Calculated properties

- Pd3Sc2Mg (P-3m1): GGA-PBEsol ΔE_f -0.85 eV/atom
- MoTiHfSi6 (P2), substitutional Ta on the Ti site (Ta_Ti), 1 out of 4: r²SCAN substitution energy 0.21 eV